SnHfSi2O8 (C2), on the lattice of SnGeSi2O8 by PBE -> average nearest-neighbor distance ⟨d_NN⟩ 1.689 Å, average Hf-site bond length (4 nearest neighbors) 1.944 Å
GeSiO4 (C2221) by PBEsol+D3(BJ) -> calculated electronic band gap 4.20 eV
Magnéli phase V₅O₉, biaxially strained by +0.8% in the (001) plane by PET-OMat-S (machine-learned potential) -> ΔE vs. the undeformed cell 1.386 meV/atom, average of the two in-plane principal stresses (tension taken as positive) 2.619 GPa
Cu3PTe4 (I-42m) by PBEsol -> ΔE_f 0.02 eV atom⁻¹
α-SnO (P4/nmm), +1.5% biaxial strain in the (001) plane by PBEsol+D3(BJ) -> softest optical mode frequency at q = 0 (negative if unstable) 115.6 cm⁻¹
MgCuAl4O8 (F-43m), -2% uniaxial strain along [001] by MACE-MPA-0 (machine-learned potential) -> V/N 9.7 A^3/atom
KC (Immm) by PET-OMAD-S (machine-learned potential) -> Debye temperature from elastic constants 227.1 K
CuCl (I4₁/amd, #141), [100] axis strained uniaxially by +0.8% by PBEsol -> c 8.789 Å, density 4.055 g/cc, average nearest-neighbor distance ⟨d_NN⟩ 2.124 Å, smallest first-neighbour distance of copper 2.124 Å, longest Cu–neighbour distance in the first coordination sphere 2.124 Å, mean transverse strain ε_trans -0.246 % [experiment: unstrained CuCl (γ, zincblende, F-43m): density = 4.14 g/cm³]
ordered Ta₀.₅Nb₀.₅P (Imm2, #44), [010] axis strained uniaxially by +1% by PBEsol -> ΔE vs. the undeformed cell 1.271 meV/atom, axial stress under uniaxial loading (tensile positive) 2.740 GPa
Pd3Nb2Se8 (Pbam), at 1.5 GPa by PBE -> m_e* 0.52 m0
NaNiSe2 (C2/c), +1% biaxial strain in the (001) plane by PBEsol -> longest Ni–neighbour distance in the first coordination sphere 2.321 Å, perpendicular strain ε_⊥ along the (001) normal -0.900 %
GeSi₅C₆ (P3m1, #156), constrained to the SnSi₅C₆ lattice by r2SCAN -> calculated lowest direct bandgap 3.520 eV
PbSrTi2O6 (Amm2) by revPBE (remark: doubtful) -> hole effective mass m_h* harmonically averaged over directions 1.436 m0
ordered MnHgS₁.₅Se₀.₅ (R3m, #160) by PBE (remark: not the ground state) -> V/N 25.2 A^3/atom
CdMg2CoO4 (Pm) by r2SCAN -> total magnetic moment per atom 0.38 Bohr magnetons per atom
ZrSiN2O (Cm) by LDA -> m_e* 1.12 m0
ZnCsAs₃O₆ (R3, #146) by PBEsol -> softest optical mode frequency at q = 0 (negative if unstable) 56.43 cm⁻¹
AlPd₃Zr₂Cl₂ (I-4m2, #119) by LDA -> electronic density of states near the Fermi level (within about 0.2 eV) 0.553 states/eV per atom
Mo2SSe2Te (P3m1), P3m1 order with 4% unlike pairs by SCAN (remark: doubtful: it includes the strain energy of another functional's geometry) -> ΔE_f -0.63 eV atom⁻¹
defect chalcopyrite In₂CdSe₄, biaxially strained by +2.4% in the (100) plane by PET-OMAD-S (machine-learned potential) -> V/N 28.7 A^3/atom
SbBN₂ (P-3m1, #164) by rev-vdW-DF2 -> unit-cell edge length a 2.861 Å, c 15.85 Å, density 4.747 g/cc, average nearest-neighbor distance ⟨d_NN⟩ 1.843 Å
AlBNSb (Cm, #8) by r2SCAN -> V/N 15.8 A^3/atom
V₃NbO₈ (Pmmm, #47), +4.5% shear deformation between [100] and [010] by PBEsol -> calculated electronic band gap 0.00 eV
lonsdaleite (C) by revPBE -> stiffness matrix element C33 1249 GPa, stiffness matrix element C44 443.0 GPa